{"compound": "hafnium germanide Hf₃Ge₂", "space_group": "P4/mbm, tetragonal", "system": "biaxially strained by -2.4% in the (001) plane", "method": "r²SCAN", "lattice parameter a [Å]": 6.944, "c lattice constant [Å]": 3.775, "theoretical density [g/cc]": 12.42, "mean nearest-neighbour distance [Å]": 2.651, "smallest first-neighbour distance of germanium [Å]": 2.550, "maximum first-shell Ge–neighbour separation r_max [Å]": 2.832, "measured": "unstrained Hf3Ge2 (U3Si2 type, P4/mbm): a = 7.06, c = 3.72 Å"}
{"compound": "copper iron selenide CuFe₂Se₄", "space_group": "C2/m, monoclinic", "method": "r²SCAN", "lattice parameter a [Å]": 12.93, "cell parameter along the b axis [Å]": 3.596, "c lattice constant [Å]": 6.218, "theoretical density [g/cc]": 6.369, "mean nearest-neighbour distance [Å]": 2.494, "lattice parameter β (conventional cell) [°]": 117.6}
{"compound": "K₂NaGeOF₅", "space_group": "I4mm, tetragonal", "system": "biaxially strained by +0.75% in the (110) plane", "method": "HSE", "lattice parameter a [Å]": 5.834, "c lattice constant [Å]": 8.496, "theoretical density [g/cc]": 3.272, "mean nearest-neighbour distance [Å]": 2.082, "smallest first-neighbour distance of potassium [Å]": 2.904, "maximum first-shell K–neighbour separation r_max [Å]": 3.032}
{"compound": "Zn₅SeTe₄", "space_group": "Cm, monoclinic", "system": "uniaxial strain ε = +3% along [001]", "method": "r²SCAN", "lattice parameter a [Å]": 14.15, "cell parameter along the b axis [Å]": 4.240, "c lattice constant [Å]": 10.74, "theoretical density [g/cc]": 5.476, "mean nearest-neighbour distance [Å]": 2.583, "smallest first-neighbour distance of tellurium [Å]": 2.638}
{"compound": "VTi₂Si₂C₅", "space_group": "P3m1, trigonal", "system": "biaxially strained by +3% in the (112̄0) plane", "method": "GGA-PBEsol", "lattice parameter a [Å]": 3.236, "c lattice constant [Å]": 13.54, "theoretical density [g/cc]": 3.649, "mean nearest-neighbour distance [Å]": 1.944, "smallest first-neighbour distance of vanadium [Å]": 1.956, "maximum first-shell V–neighbour separation r_max [Å]": 1.992}
{"compound": "HfSiC₂", "space_group": "R3m, rhombohedral", "method": "r²SCAN", "lattice parameter a [Å]": 3.301, "c lattice constant [Å]": 66.51, "theoretical density [g/cc]": 7.322, "mean nearest-neighbour distance [Å]": 1.981, "smallest first-neighbour distance of silicon [Å]": 1.877, "maximum first-shell Si–neighbour separation r_max [Å]": 1.999}
{"compound": "uranium tungsten boride UWB₄", "space_group": "Cmmm, orthorhombic", "method": "GGA-PBEsol", "lattice parameter a [Å]": 7.313, "cell parameter along the b axis [Å]": 9.327, "c lattice constant [Å]": 3.605, "theoretical density [g/cc]": 12.56, "mean nearest-neighbour distance [Å]": 1.983, "smallest first-neighbour distance of uranium [Å]": 2.645}
{"compound": "HI₃", "space_group": "P2₁/m, monoclinic", "method": "HSE06+D3", "lattice parameter a [Å]": 6.027, "cell parameter along the b axis [Å]": 4.635, "c lattice constant [Å]": 12.57, "theoretical density [g/cc]": 3.732, "mean nearest-neighbour distance [Å]": 2.141, "lattice parameter β (conventional cell) [°]": 104.7}
{"compound": "CdBiAsO₅", "space_group": "P1̄, triclinic", "system": "biaxially strained by +1.5% in the (001) plane", "method": "r²SCAN", "lattice parameter a [Å]": 5.575, "cell parameter along the b axis [Å]": 7.096, "c lattice constant [Å]": 7.022, "theoretical density [g/cc]": 6.638, "mean nearest-neighbour distance [Å]": 1.873, "smallest first-neighbour distance of oxygen [Å]": 1.691}
{"compound": "La₄AsPTe₂", "space_group": "Pmm2, orthorhombic", "system": "biaxially strained by -3% in the (001) plane", "method": "r²SCAN", "lattice parameter a [Å]": 4.264, "cell parameter along the b axis [Å]": 6.130, "c lattice constant [Å]": 9.298, "theoretical density [g/cc]": 6.263, "mean nearest-neighbour distance [Å]": 2.998, "smallest first-neighbour distance of arsenic [Å]": 2.975}
{"compound": "NbSn₃S₂Se₆", "space_group": "P2/m, monoclinic", "system": "uniaxial strain ε = -0.5% along [001]", "method": "r2SCAN+rVV10", "lattice parameter a [Å]": 6.119, "cell parameter along the b axis [Å]": 3.701, "c lattice constant [Å]": 13.21, "theoretical density [g/cc]": 5.479, "mean nearest-neighbour distance [Å]": 2.607, "smallest first-neighbour distance of sulfur [Å]": 2.574}
{"compound": "TiCoNi₂ intermetallic", "space_group": "P4/mmm, tetragonal", "system": "biaxially strained by -2% in the (001) plane", "method": "GGA-PBEsol", "lattice parameter a [Å]": 3.432, "c lattice constant [Å]": 3.706, "theoretical density [g/cc]": 8.526, "mean nearest-neighbour distance [Å]": 2.427, "smallest first-neighbour distance of titanium [Å]": 2.427, "maximum first-shell Ti–neighbour separation r_max [Å]": 2.526}
{"compound": "bismuth sulfide Bi₃S₄", "space_group": "R3̄m, rhombohedral", "system": "biaxially strained by +1.6% in the (0001) plane", "method": "r2SCAN+D3(BJ)", "lattice parameter a [Å]": 4.255, "c lattice constant [Å]": 35.33, "theoretical density [g/cc]": 6.790, "mean nearest-neighbour distance [Å]": 2.796, "smallest first-neighbour distance of bismuth [Å]": 2.740, "maximum first-shell Bi–neighbour separation r_max [Å]": 2.871}
{"compound": "Pt₂AuSn₄ intermetallic", "space_group": "R3̄m, rhombohedral", "system": "biaxially strained by +2% in the (0001) plane", "method": "r²SCAN", "lattice parameter a [Å]": 4.489, "c lattice constant [Å]": 27.33, "theoretical density [g/cc]": 11.09, "mean nearest-neighbour distance [Å]": 2.779, "smallest first-neighbour distance of tin [Å]": 2.732, "maximum first-shell Sn–neighbour separation r_max [Å]": 2.979}
{"compound": "zirconium triselenide (ZrSe₃)", "space_group": "Cmcm, orthorhombic", "system": "biaxially strained by -3% in the (010) plane", "method": "r2SCAN+D3(BJ)", "lattice parameter a [Å]": 5.264, "cell parameter along the b axis [Å]": 19.34, "c lattice constant [Å]": 3.647, "theoretical density [g/cc]": 5.871, "mean nearest-neighbour distance [Å]": 2.541, "smallest first-neighbour distance of zirconium [Å]": 2.725}
{"compound": "V₂WMo₂ intermetallic", "space_group": "R3̄m, rhombohedral", "method": "r²SCAN", "lattice parameter a [Å]": 4.349, "c lattice constant [Å]": 13.42, "theoretical density [g/cc]": 10.82, "mean nearest-neighbour distance [Å]": 2.655}
{"compound": "Co₄Rh intermetallic", "space_group": "I4/m, tetragonal", "system": "at a pressure of 8 GPa", "method": "GGA-PBEsol", "lattice parameter a [Å]": 5.555, "c lattice constant [Å]": 3.507, "theoretical density [g/cc]": 10.39, "mean nearest-neighbour distance [Å]": 2.428, "smallest first-neighbour distance of rhodium [Å]": 2.490, "maximum first-shell Rh–neighbour separation r_max [Å]": 2.497}
{"compound": "lanthanum yttrium oxide La₇YO₁₂", "space_group": "Pm, monoclinic", "method": "r²SCAN", "lattice parameter a [Å]": 6.256, "cell parameter along the b axis [Å]": 3.562, "c lattice constant [Å]": 13.87, "theoretical density [g/cc]": 6.733, "mean nearest-neighbour distance [Å]": 2.393, "lattice parameter β (conventional cell) [°]": 90.53}
{"compound": "MnGe₄S₅", "space_group": "I4, tetragonal", "system": "spin-restricted", "method": "GGA-PBEsol", "lattice parameter a [Å]": 8.149, "c lattice constant [Å]": 5.387, "theoretical density [g/cc]": 4.695, "mean nearest-neighbour distance [Å]": 2.340}
{"compound": "molybdenum(IV) bromide (MoBr₄)", "space_group": "C2/m, monoclinic", "system": "uniaxial strain ε = +1.6% along [001]", "method": "r2SCAN+rVV10", "lattice parameter a [Å]": 12.20, "cell parameter along the b axis [Å]": 6.926, "c lattice constant [Å]": 8.744, "theoretical density [g/cc]": 5.057, "mean nearest-neighbour distance [Å]": 2.506, "smallest first-neighbour distance of bromine [Å]": 2.459}
{"compound": "gallia (Ga₂O₃)", "space_group": "Pnma, orthorhombic", "system": "uniaxial strain ε = +1.5% along [100]", "method": "r2SCAN+D3(BJ)", "lattice parameter a [Å]": 5.647, "cell parameter along the b axis [Å]": 2.907, "c lattice constant [Å]": 13.86, "theoretical density [g/cc]": 5.471, "mean nearest-neighbour distance [Å]": 1.873, "smallest first-neighbour distance of gallium [Å]": 1.849, "measured": "unstrained Ga2O3 (α (corundum), R-3c): density 6.4762 g/cm³ (297 K, X-ray density)"}
{"compound": "Li10Zn4O9", "space_group": "P42/nmc", "system": "+1.5% biaxial strain in the (001) plane", "method": "HSE", "lattice parameter a [Å]": 9.831, "c lattice constant [Å]": 4.572, "theoretical density [g/cc]": 3.569, "mean nearest-neighbour distance [Å]": 1.932, "smallest first-neighbour distance of zinc [Å]": 1.985, "maximum first-shell Zn–neighbour separation r_max [Å]": 2.014}
{"compound": "cesium potassium rhodium fluoride CsKRhF₆", "space_group": "P3m1, trigonal", "method": "r²SCAN", "lattice parameter a [Å]": 6.002, "theoretical density [g/cc]": 4.251, "mean nearest-neighbour distance [Å]": 2.157, "smallest first-neighbour distance of rhodium [Å]": 1.923, "maximum first-shell Rh–neighbour separation r_max [Å]": 1.932}
{"compound": "Ga₂AlB₃N₆", "space_group": "P6̄2m, hexagonal", "method": "HSE06+D3", "lattice parameter a [Å]": 5.011, "c lattice constant [Å]": 7.315, "theoretical density [g/cc]": 2.953, "mean nearest-neighbour distance [Å]": 1.662}